{"formula": "rhombohedral W3Re", "sg": "R-3m, no. 166", "xc": "PBEsol", "ΔEf [eV per atom]": 0.06}
{"formula": "monoclinic Mg4SSeTe2", "sg": "Pm, no. 6", "xc": "SevenNet-0 (machine-learned potential)", "lowest q = 0 optical phonon frequency ν_opt (minus sign if imaginary) [cm⁻¹]": 47.68}
{"formula": "trigonal CuSnAl2S5", "sg": "P3m1, no. 156", "xc": "rev-vdW-DF2", "calculated energy gap [eV]": 0.00}
{"formula": "double perovskite cesium sodium indium chloride", "case": "+0.8% (001) biaxial strain", "xc": "PET-OMAD-S+D3(BJ) (machine-learned potential)", "strain energy Es [meV per atom]": 0.622, "mean biaxial stress (tension positive) [GPa]": 0.439}
{"formula": "SnSSe", "case": "two-dimensional (2D) nanosheet", "xc": "PBEsol", "remark": "doubtful", "EA [eV]": 5.76}
{"formula": "hexagonal WMoS2Se2", "sg": "P-6m2, no. 187", "case": "-1.5% (0001) biaxial strain", "xc": "PET-OMAD-S+D3(BJ) (machine-learned potential)", "atomic volume [Å3/atom]": 17.1}
{"formula": "rutile TiO2", "sg": "P42/mnm", "case": "-0.5% biaxial strain in the (001) plane", "observed": "unstrained TiO2 (rutile, P42/mnm): static permittivity = 96 (293 K, 1 kHz to 100 MHz)", "xc": "PBEsol", "remark": "doubtful", "total (electronic + ionic) dielectric constant": 345.7}
{"formula": "orthorhombic InAuO", "sg": "Cmme, no. 67", "case": "at 3 GPa", "xc": "r2SCAN", "D(E) averaged from about 0.2 eV below to about 0.2 eV above EF [states/eV per atom]": 0.091}
{"formula": "SiCO4", "sg": "P63mc", "xc": "SevenNet-0 (machine-learned potential)", "ΔEf [eV per atom]": -1.74}
{"formula": "rock-salt ScN", "sg": "Fm-3m", "case": "-2% biaxial strain in the (001) plane", "xc": "PBE", "D(E) averaged from about 0.2 eV below to about 0.2 eV above EF [states/eV per atom]": 0.027, "strain energy Es [meV per atom]": 13.54, "mean biaxial stress (tension positive) [GPa]": -9.908}
{"formula": "orthorhombic PdNiGe2", "sg": "Pmn21, no. 31", "case": "under uniaxial strain of +1% in the [001] direction", "xc": "PBEsol", "cell parameter a [Å]": 3.500, "cell length b [Å]": 5.527, "c lattice constant [Å]": 6.039, "mass density [g/cm^3]": 8.824, "mean nearest-neighbour distance [Å]": 2.409, "shortest Pd–neighbor distance in the first coordination shell [Å]": 2.399}
{"formula": "rhombohedral Bi2FeAlO6", "sg": "R3, no. 146", "case": "under uniaxial strain of -1% in the [0001] direction", "xc": "PBEsol", "remark": "not the ground state", "largest on-site spin moment [μ_B]": 3.950, "strain energy Es [meV per atom]": 0.687, "uniaxial tensile stress (negative in compression) [GPa]": -1.572}
{"formula": "orthorhombic YSc2In2N5", "sg": "Imm2, no. 44", "case": "+1% (001) biaxial strain", "xc": "MACE-MPA-0 (machine-learned potential)", "strain energy Es [meV per atom]": 3.119, "mean biaxial stress (tension positive) [GPa]": 3.855}
{"formula": "rhombohedral ordered Cd0.5Zn0.5O", "sg": "R3m, no. 160", "case": "at 2 GPa", "xc": "PBEsol", "remark": "without LO-TO splitting", "highest optical phonon frequency at Γ [cm⁻¹]": 554}
{"formula": "Ni2GeSi", "sg": "P21", "xc": "MACE-MPA-0 (machine-learned potential)", "atomic volume [Å3/atom]": 12.1}
{"formula": "tetragonal GeBiInS4", "sg": "I-4m2, no. 119", "xc": "PET-OMat-S (machine-learned potential)", "atomic volume [Å3/atom]": 23.5}